alpha-quartz germanium dioxide by DFT (r2SCAN) => calculated least direct gap 4.28 eV; vs expt.: band gap 6.6 eV (hexagonal, quartz type)
CsSbS2 (P21/c), (010) surface, ending in S over Sb by r2SCAN+rVV10 => outer atoms move out from slab middle (S) -0.20 Å
Ca2BiPtO6(010) (P2_1/c), O-terminated, with O and CaO beneath by DFT (r2SCAN) => tensile surface stress averaged over directions 0.5 N/m
zincblende cobalt mononitride by DFT (r2SCAN) => net moment 0.00 μB/atom